Calculated properties

## AgHg2GaTe4 (space group I-42m), +2.4% biaxial strain in the (001) plane
LDA results
strain energy: 4.885 meV atom⁻¹
mean in-plane stress σ∥ (positive = tensile): 1.032 GPa

## CsY₂TlSe₄ (space group P6̄m2), -1% uniaxial strain along [0001]
optB88-vdW results
strain energy: 0.606 meV atom⁻¹
tension-positive uniaxial stress: -0.607 GPa

## monoclinic Ag₂CO₃, +0.75% biaxial strain in the (010) plane
PET-OMat-S+D3(BJ) (machine-learned potential) results
strain energy: 0.365 meV atom⁻¹
mean in-plane stress σ∥ (positive = tensile): 0.621 GPa

## Al4P3As (space group P-4m2), +2% biaxial strain in the (001) plane
GFN1-xTB (tight binding) results
strain energy: 4.941 meV atom⁻¹
mean in-plane stress σ∥ (positive = tensile): 1.780 GPa

## Ca₂BiBr (space group R3̄m), -1% uniaxial strain along [0001]
PBEsol results
strain energy: 0.234 meV atom⁻¹
tension-positive uniaxial stress: -0.234 GPa

## 2H-SnS2 (space group P-3m1), +1.6% uniaxial strain along [11-20]
r2SCAN+D3(BJ) results
strain energy: 2.127 meV atom⁻¹
tension-positive uniaxial stress: 1.863 GPa

## rock salt ZrN (space group Fm3̄m), +6.75% shear strain between [001] and [110]
optPBE-vdW results
remark: doubtful
strain energy: 18.47 meV atom⁻¹

## 3R-WS₂, +2.4% uniaxial strain along [1-100], other dimensions held
GFN1-xTB (tight binding) results
remark: doubtful: it relaxed to a cell whose proportions differ from the given one's by over 8%
strain energy: 5.980 meV atom⁻¹
tension-positive uniaxial stress: 4.569 GPa

## LN-type ZnSnO₃, +1.5% uniaxial strain along [0001]
rigid-ion Morse (force field) results
strain energy: 1.882 meV atom⁻¹
tension-positive uniaxial stress: 3.663 GPa

## Cd5SSeTe3 (space group R3m), +0.8% uniaxial strain along [0001]
r2SCAN results
strain energy: 0.362 meV atom⁻¹
tension-positive uniaxial stress: 0.454 GPa

## CdHgSTe (space group Pmm2), +1.6% biaxial strain in the (001) plane
r2SCAN results
strain energy: 1.887 meV atom⁻¹
mean in-plane stress σ∥ (positive = tensile): 0.619 GPa

## 2H-AgAlO₂, +3% uniaxial strain along [0001]
r2SCAN results
strain energy: 14.08 meV atom⁻¹
tension-positive uniaxial stress: 13.23 GPa

## ZnO (space group F4̄3m), +2.25% shear strain between [001] and [110]
rigid-ion Morse (force field) results
strain energy: 1.269 meV atom⁻¹
shear stress τ: 1.552 GPa

## SiC (space group Imm2), +0.75% biaxial strain in the (010) plane
GFN1-xTB (tight binding) results
strain energy: 1.671 meV atom⁻¹
mean in-plane stress σ∥ (positive = tensile): 3.049 GPa

## KHS (space group P2₁/m), -2.4% biaxial strain in the (001) plane
LDA results
remark: doubtful: it relaxed to a cell whose proportions differ from the given one's by over 8%
strain energy: 4.325 meV atom⁻¹
mean in-plane stress σ∥ (positive = tensile): -1.489 GPa

## Hf₂SnSSe₅ (space group Cm), +2% uniaxial strain along [010]
PET-OMat-S+D3(BJ) (machine-learned potential) results
strain energy: 2.773 meV atom⁻¹
tension-positive uniaxial stress: 1.796 GPa

## TiNi₅ (space group Cmmm), -1% uniaxial strain along [001]
MACE-MPA-0 (machine-learned potential) results
strain energy: 0.506 meV atom⁻¹
tension-positive uniaxial stress: -1.388 GPa

## Al₃AsSb₂ (space group I4̄m2), -2.4% biaxial strain in the (001) plane
TPSS results
strain energy: 9.254 meV atom⁻¹
mean in-plane stress σ∥ (positive = tensile): -2.282 GPa

## AlPS3Se (space group P1), +1.6% biaxial strain in the (001) plane, other dimensions held
PET-OMat-S+D3(BJ) (machine-learned potential) results
strain energy: 1.719 meV atom⁻¹
mean in-plane stress σ∥ (positive = tensile): 0.745 GPa

## Na₂Li₂SnO₄ (space group C2/m), +3% uniaxial strain along [100], other dimensions held
LDA results
strain energy: 4.027 meV atom⁻¹
tension-positive uniaxial stress: 3.635 GPa

## In₄Al₂P₃Sb₃ (space group P3m1), -1.6% uniaxial strain along [11-20]
PBEsol results
strain energy: 1.461 meV atom⁻¹
tension-positive uniaxial stress: -1.151 GPa

## SnGe5Si2 (space group Cmm2), +4.5% biaxial strain in the (001) plane, other dimensions held
HSE06 results
strain energy: 45.79 meV atom⁻¹
mean in-plane stress σ∥ (positive = tensile): 6.220 GPa

## AlGa₂NAs₂ (space group Imm2), +2.25% uniaxial strain along [100], other dimensions held
r2SCAN+D3(BJ)-ATM results
strain energy: 5.742 meV atom⁻¹
tension-positive uniaxial stress: 4.474 GPa

## chalcopyrite BeSiN₂, +2% biaxial strain in the (110) plane, other dimensions held
PBEsol results
strain energy: 11.83 meV atom⁻¹
mean in-plane stress σ∥ (positive = tensile): 11.12 GPa

## InPS₃Se (space group P1), +3% uniaxial strain along [001]
PBEsol results
strain energy: 2.033 meV atom⁻¹
tension-positive uniaxial stress: 0.867 GPa

## Th3P4-type Zr₃N₄, +2% biaxial strain in the (001) plane, other dimensions held
PET-OMat-S (machine-learned potential) results
strain energy: 10.74 meV atom⁻¹
mean in-plane stress σ∥ (positive = tensile): 6.797 GPa

## L12 TiPd₃ (space group Pm3̄m), +1.5% biaxial strain in the (111) plane, other dimensions held
MEAM (force field) results
strain energy: 8.146 meV atom⁻¹
mean in-plane stress σ∥ (positive = tensile): 5.577 GPa

## PbTiO₃ (space group P2₁/m), +3% biaxial strain in the (100) plane
PBEsol results
strain energy: 6.386 meV atom⁻¹
mean in-plane stress σ∥ (positive = tensile): 2.235 GPa

## GaAl4P2As3 (space group I-4m2), -0.75% uniaxial strain along [110]
rev-vdW-DF2 results
strain energy: 0.306 meV atom⁻¹
tension-positive uniaxial stress: -0.573 GPa

## SnC (space group P4₂/mnm), +1% uniaxial strain along [001], other dimensions held
r2SCAN results
strain energy: 1.488 meV atom⁻¹
tension-positive uniaxial stress: 2.803 GPa

## Li₂TlAlSe₄ (space group I4̄), -3% biaxial strain in the (001) plane
MS2 results
strain energy: 5.878 meV atom⁻¹
mean in-plane stress σ∥ (positive = tensile): -1.277 GPa

## Lu₂Al₂GaN₅ (space group R3̄m), -3.6% uniaxial strain along [1-100], other dimensions held
PET-OMAD-S (machine-learned potential) results
strain energy: 21.08 meV atom⁻¹
tension-positive uniaxial stress: -18.39 GPa